Calculated properties

| compound | space group | case | method | remark | result |
|---|---|---|---|---|---|
| adsorbed SiCl2 on Co/Si-terminated CoSi2(110) | - | - | r²SCAN+rVV10//rev-vdW-DF2 | the same calculation in rev-vdW-DF2 missed its lab check | adsorption energy (negative if bound) -2.61 eV; formation energy (against HCl(g), SiH4(g) and H2(g)) -2.52 eV |
| gas-phase dissociative electron attachment e⁻ + Ru(Me-amd)(CO) → Ru(CO) + Me-amd⁻ | - | Me-amd: N,N'-dimethylacetamidinato | r²SCAN-D4//ωB97X-D3(BJ) | not checked against measurements | thermochemical threshold energy at 0 K 1.79 eV |
| Ca1 Ir1 Si3 | I4mm, no. 107 | r2SCAN structure | GGA-PBEsol | - | mean Fermi velocity 6.12 ×10⁵ m/s |
| the first intermediate in the aqueous cleavage of the B-N bond of B(OH)2-NHBH2 (a cluster model of boron nitride) by acid hydrolysis with H3O⁺ | - | 3 further explicit waters, etchant at 1 mol/L, associative path; at this point: adduct | B3LYP-D4/C-PCM | - | B-N distance (bond to the leaving group) 1.500 Å |
| OH-terminated amorphous SiO2 (4.1 OH nm⁻²) | - | reaction O-[C4H12NSi]* + Ru(EtCp)(NC4H4) → O-Ru(NC4H4)* + [C4H12NSi]EtCp (Ru(EtCp)(NC4H4) = (ethylcyclopentadienyl)(pyrrolyl)ruthenium) at a full inhibitor layer of bis(dimethylamino)dimethylsilane (bound by SiMe2(NMe2)2 + H* → SiC4H12N* + C2H7N; 2.1 per nm²), 1.45 nm² cell | optB88-vdW//r²SCAN+rVV10 | not checked against measurements; one patch of a glass that a learned potential made; the slab has a lower form | reaction energy (from the separated reactants to the adsorbed products) 2.14 eV; reaction energy (from the separated reactants to the separated products) 3.53 eV |
| Si(111), with one OH on each top Si atom | - | reaction O-H* + SiMe3(NMe2) → O-SiMe3* + HNMe2 (first ligand exchange), 1.15 nm² cell | ωB97M-V//r²SCAN+rVV10 | r2SCAN+rVV10 missed its lab check on barriers | activation barrier (from the adsorbed state) 0.43 eV; transition-state energy (relative to the separated reactants) -0.28 eV; reverse barrier (from the adsorbed products) 1.02 eV; overall barrier (largest rise from any state to a later one, desorption included) 0.43 eV |
| the gas-phase dissociative ionization e⁻ + AlCpH → AlCp⁺ + H + 2 e⁻ | - | - | PBE0-D3(BJ)//ωB97X-D3(BJ) | not checked against measurements | thermochemical threshold energy at 0 K 8.68 eV |
| a-InGaZnO4 obtained at a quenching rate of 3 K ps⁻¹ | - | Zn atom (bonded to 4 O; 2.64 Å from the defect) at an O vacancy holding one H (charge -1; as H on metal; the missing O was bonded to 2 In and 1 Ga; nearest metals Ga at 1.5 Å, In at 1.8 Å, In at 2.3 Å, Zn at 3.1 Å and Zn at 3.2 Å) | r2SCAN meta-GGA | not checked against measurements; a learned potential made the glass; it may ionize in a larger cell; metals trap two of the electrons, and in HSE06 such forms are almost never as stable as charge +1; without the cell's charged background, about 0.2 eV higher per unit of positive charge; with the core hole its sign may differ | initial-state Zn 1s binding-energy shift (relative to its element's mean in the defect-free film) -0.15 eV; initial-state Zn 1s binding-energy shift (relative to the same atom without the defect) -0.21 eV |
| reaction Ru(tmm)(CO)2* → Ru(CO)2* + tmm* on Al-terminated RuAl(100) | - | tmm: trimethylenemethane | RPBE//rev-vdW-DF2 | this method puts whole depositions too far uphill; a bond is so stretched that an adsorbate may be little more than its pieces | reaction energy (each species adsorbed separately) -0.54 eV |
| gas-phase reaction GaCl2(NEt2) → GaCl(NEt2) + Cl | - | - | r²SCAN-D4//PBE0-D3(BJ) | not checked against measurements | bond dissociation enthalpy at 298 K 415.3 kJ/mol |
| sinoite (Si2N2O) | - | In interstitial defect (In_i), in the lowest form on its migration path | r2SCAN meta-GGA | not checked against measurements | relaxation volume (charge +1, Fermi level at the valence band top) 13.0 Å³; relaxation volume (charge +1, Fermi level at the conduction band bottom) 23.6 Å³ |
| non-crystalline In-Zn oxide of metal composition In:Zn = 1:2 | - | Zn atom (bonded to 4 O; 3.92 Å from the defect) at an O vacancy holding two H (charge 0; as two H on metals; the missing O was bonded to 4 In; nearest metals In at 2.3 Å, In at 2.6 Å, In at 2.6 Å, In at 2.8 Å and Zn at 3.0 Å) | r2SCAN meta-GGA | such values missed their lab check; a learned potential made the glass; the sign means little, as η is near 1 | quadrupole coupling C_Q of ⁶⁷Zn 15.6 MHz; field-gradient asymmetry η 0.90 |
| CH2NH* on tetragonal MoSi2(110) (Mo/Si termination) | - | - | detailed balance with unit sticking on r²SCAN+rVV10//rev-vdW-DF2 | the same calculation in rev-vdW-DF2 missed its lab check on binding energies | log10 of the desorption rate constant in s⁻¹ (200 °C) -6.8; log10 of the desorption rate constant in s⁻¹ (300 °C) -2.4; log10 of the desorption rate constant in s⁻¹ (400 °C) 0.6 |
| one Mn atom on free-standing monolayer 1H-MoSe2 with a vacancy of one Mo and three of its Se neighbours (cut from the upper face) | - | - | r²SCAN+rVV10 | this method missed its lab check | binding energy (at its deepest site, against the free atom, positive if bound) 4.26 eV; energy relative to bulk Mn (at its deepest site) -0.80 eV; energy relative to an adatom on the pristine sheet (at its deepest site) -3.37 eV |
| Ni4 Si1 Y1 | Cmmm, no. 65 | with the a axis shorter than b | RPBE + Boltzmann transport | the same calculation in r2SCAN missed its lab check | electron mean free path at 295 K, as ρλ over the phonon-limited resistivity (along a) 7.23 nm; electron mean free path at 295 K, as ρλ over the phonon-limited resistivity (along b) 7.51 nm; electron mean free path at 295 K, as ρλ over the phonon-limited resistivity (along c) 6.55 nm; current-weighted electron mean free path at 295 K (along a) 8.05 nm; current-weighted electron mean free path at 295 K (along b) 8.51 nm; current-weighted electron mean free path at 295 K (along c) 7.37 nm |
| W(110), with half a layer of O in threefold hollows (2×1) | - | recoil ejection of O from the surface, kick along the outward normal to the O atom, which has 3 O-W bonds to the surface and is outermost, 1.13 nm² cell at 0 K | r2SCAN meta-GGA | this method missed its lab check on differences between elements' cohesive energies | frozen-atom removal energy (to take neutral O far away with every atom frozen) 7.39 eV |
| H2S adsorbed on bare Ru(0001) | - | coverage 0.99 per nm², intact | r²SCAN+rVV10 | this method missed its lab check; at best metastable, as a reacted form is lower in r2SCAN+rVV10 | adsorption energy (negative if bound) -1.33 eV |
| bare α-Al2O3 surface with (0001) orientation | - | reaction MoCl5 → MoCl4* + Cl* (dissociative adsorption), 1.37 nm² cell | r²SCAN+rVV10 | - | zero-point correction to the adsorption energy before reaction 0.01 eV |
| freestanding (101)-oriented rutile GeO2 (P42/mnm) film 6 cation layers thick | - | 2×1 cell, with 1 H2O taken up on each face per 46 Å² cell | r²SCAN+rVV10 | not checked against measurements | mean bond length in cation layer 1 (counted from the surface, mean of both faces) 1.857 Å; mean bond length in cation layer 2 (counted from the surface, mean of both faces) 1.887 Å; mean bond length in cation layer 3 (counted from the surface, mean of both faces) 1.888 Å |
| amorphous In-Ga-Zn-O (In:Ga:Zn = 2:1:2) | - | O atom (bonded to 3 Zn; 3.48 Å from the defect) at an O vacancy holding two H (charge 0; as two H on metals; the missing O was bonded to 2 In and 2 Zn; nearest metals In at 2.2 Å, In at 2.2 Å, Zn at 2.6 Å, Zn at 3.1 Å and In at 3.7 Å) | r2SCAN meta-GGA | not checked against measurements; a learned potential made the glass; with the core hole its sign may differ | initial-state O 1s binding-energy shift (relative to its element's mean in the defect-free film) -0.12 eV; initial-state O 1s binding-energy shift (relative to the same atom without the defect) -0.22 eV |
| Al(C2H5)2Cl* → Al(C2H5)2* + Cl* on the Al-terminated θ-CuAl2(001) surface | - | - | harmonic transition-state theory on RPBE//rev-vdW-DF2 | - | log10 of the forward rate constant in s⁻¹ (200 °C) 9.1; log10 of the forward rate constant in s⁻¹ (300 °C) 9.6; log10 of the forward rate constant in s⁻¹ (400 °C) 10.0; log10 of the backward rate constant in s⁻¹ (300 °C, per site at unit coverages) 12.2; log10 of the reaction probability per collision from the gas (300 °C) -3.9 |
| amorphous In-Ga-Zn oxide (In:Ga:Zn = 2:1:1) | - | O atom (neighbours Ga at 1.82 Å (which has 4 O), Zn at 1.88 Å (4 O), Zn at 2.01 Å (4 O), Ga at 2.22 Å (5 O); 3.53 Å from the defect) at an O vacancy (charge +2; the missing O was bonded to 2 In and 2 Zn; nearest metals Zn at 1.8 Å, Zn at 2.1 Å, In at 2.3 Å, In at 2.7 Å and Ga at 3.3 Å), 1 eV broadening, energy scale calibrated to ZnO's measured peak | r²SCAN with half a core hole | such values missed their lab check; a learned potential made the glass; includes a lasting rearrangement of the glass | onset of the O K-edge absorption (where the cross-section reaches 0.25 Mb) 532.92 eV; centroid of the O K-edge absorption (over 528 to 548 eV) 539.28 eV; peak energy of the O K-edge absorption (1st of 3 peaks) 535.6 eV; peak energy of the O K-edge absorption (2nd of 3 peaks) 537.4 eV; peak energy of the O K-edge absorption (3rd of 3 peaks) 544.3 eV |
| an O vacancy holding one H in amorphous In-Zn oxide (In:Zn = 1:5) | - | - | HISS | a learned potential made the glass; not checked against measurements; leaves out levels buried in the valence band; some of its traps are shallow in r2SCAN, and may ionise in a larger cell | standard deviation over sites of the filled Kohn-Sham defect level (charge -1) 0.44 eV |
| C40 VSi2 | - | - | PBEsol + Boltzmann transport | the same calculation in r2SCAN missed its lab check | phonon-limited resistivity at 673 K (along a) 129 μΩ cm; phonon-limited resistivity at 673 K (along c) 64.6 μΩ cm; phonon-limited resistivity at 673 K (averaged over directions) 96.9 μΩ cm |